AlInO2 (I4mm) by RPA@r²SCAN => formation energy referenced to the I4/mmm phases of InO and AlO -29.52 meV atom⁻¹